formula & space group & system & theory & remark & conduction band minimum below the vacuum level [eV] & lab value \\
\hline
2H-tin disulfide & - & two-dimensional crystal, 3L & rev-vdW-DF2 & - & 5.43 & SnS2 (P-3m1): electron affinity = 4.16 eV (single crystal, 300 K, slight surface contamination, possible band bending, XPS and IPES) \\
Ga3PAs2(11-20) slab & P3m1 & 3.9 Å thin film & PBE0@PBE & - & 3.02 & - \\
Cr3AlO4Cl4 & - & two-dimensional crystal & GGA-PBE & doubtful & 4.70 & - \\
HgZnS2(11-20) slab & P3m1 & 7.9 Å thin film & GGA-PBEsol & - & 4.38 & - \\
Ge3C(11-20) slab & P3m1 & 7.2 Å thin film & vdW-DF-cx & - & 4.11 & - \\
α-quartz silica(0001) slab & - & 9.1 Å thin film & HSE06@PBE & - & 4.11 & SiO2 (amorphous): electron affinity = 0.9 eV (298 K) \\
silver chloride & - & (001)-oriented film, ca. 11 Å thick, outermost silver exchanged for lithium & r²SCAN & - & 3.09 & - \\
InAlPSb(11-20) slab & R3m & 6.5 Å thin film & PBE+D3(BJ) & - & 4.62 & - \\
Cd2MgS3(11-20) slab & P3m1 & 4.1 Å thin film & GGA-PBEsol & - & 3.72 & - \\
wurtzite CdTe & P63mc & (11-20) surface, 11.7 Å film & GGA-PBEsol & - & 4.06 & CdTe (zinc blende, F-43m): electron affinity = 4.3 eV \\
TaNbO5(010) slab & Cm & 9.6 Å thin film & HSE & - & 3.68 & - \\
Mg2ZnO3(11-20) slab & P-3m1 & 9.0 Å thin film & PBE+D3 & - & 3.34 & - \\
CsGaS2-mC16(001) slab & - & 11.1 Å thin film & HSE & - & 2.25 & - \\
tungsten ditelluride & - & two-dimensional crystal & HSEsol & - & 3.39 & - \\
Cs2SnI6 & Fm-3m & (111) surface, 20.0 Å film & r²SCAN & - & 5.39 & - \\
MgZnO2(11-20) slab & P3m1 & 8.2 Å thin film & PBEsol+D3 & - & 3.37 & - \\